Simulation summary

As-doped 2H-MoTe2 (P63/mmc) with 1.56% of Te sites substituted (4.1×10²⁰ cm⁻³), layered bulk, neutral dopants in a periodic supercell, undoped r2SCAN+rVV10 lattice parameters, without SOC by TASK on r2SCAN+rVV10 geometries (remark: not checked against measurements) => CBM weight on As 0.2 %, conduction-band-edge spin splitting ΔEc (minority − majority) 0.005 eV